Calculated properties

* CuAgBiF8 [Cm, no. 8]: rev-vdW-DF2 (remark: doubtful: the cell and its end members may not have kept one structure) energy of mixing from Ag2BiF8 and Cu2BiF8 in the C2/m structure 7.511 meV/atom